DFT results

Task: estimate the DD-r²SCANH result for Ir_{Ga} in alpha-Ga2O3 (space group R-3c, rhombohedral) (1-in-16 replacement).
Answer: calculated HOMO-LUMO energy gap ΔEHL 3.974 eV

Task: estimate the DFT-PBEsol result for H_{N} in Ti2ZnN MAX phase (1-in-8 replacement).
Answer: electronic density of states near the Fermi level (within about 0.4 eV) 0.632 states/eV per atom

Q: What does DFT-PBEsol give for the (11-20) surface of TaNbCN (space group P3m1) (4.5 Å film)?
A: The electronic density of states near the Fermi level (within about 0.2 eV) is 0.657 states/eV per atom.

Q: What does DFT (r2SCAN) give for neutral V_{O} in Zr4O (space group Pm-3m, cubic) (40-atom simulation cell)?
A: The electronic density of states near the Fermi level (within about 0.4 eV) is 0.826 states/eV per atom.

Q: What does vdW-DF-C09 give for Bi2PoSe2 (space group R3m, rhombohedral) (remark: doubtful: the gap is so narrow that the bands may be inverted)?
A: The mh* (harmonic average over directions) is 0.191 m_e.

Task: estimate the r²SCAN+D3(BJ)-ATM result for Se_{I} in CsCaI3 (space group R-3c, rhombohedral) (1-in-18 replacement).
Answer: M_tot per cell 1 Bohr magnetons and largest local spin magnetic moment μ_spin 0.682 Bohr magnetons

Task: estimate the rigid-ion Morse (force field) result for the (001) surface of ZrTiO4 (space group P21) (5.1 Å film) (remark: doubtful).
Answer: E_surf 3.44 J/m^2

Task: estimate the WC result for the (100) surface of Sc4AsS3 (space group I4/mmm) (7.8 Å film).
Answer: WF 2.95 eV

Q: What does DFT (r2SCAN) give for neutral C_{N} in a sheet of NiCuC4N4 (20-atom simulation cell)?
A: The IP is 6.29 eV.

Q: What does DFT-PBEsol give for the (100) MnCoNi2 surface (space group I4/mmm, tetragonal) (thickness t = 3.5 Å)?
A: The E_surf is 2.54 J/m^2.

Task: estimate the DFT (r2SCAN) result for neutral Vac_{V} in NbVF6 (space group Fm-3m, cubic) (32-atom simulation cell) (remark: not the ground state).
Answer: M_tot per cell 7 Bohr magnetons and largest local spin magnetic moment μ_spin 2.302 Bohr magnetons

Q: What does DFT (LDA) give for the (100) PuOs2Si2 surface (space group I4/mmm, tetragonal) (thickness t = 6.1 Å)?
A: The magnetic moment is 1.05 μB/atom.